{"formula": "Mo2 Se6 W1", "sg": "P6̄m2", "case": "(0001) plane strained biaxially by +1.5%", "xc": "DD-r2SCANH", "calculated band gap Eg [eV]": 1.38}